Mg4Se3O (space group #221) | DFT-PBEsol (remark: doubtful: the cell and its end members may not have kept one structure) | mixing enthalpy with respect to Fm-3m MgO and Fm-3m MgSe: 344.6 meV/atom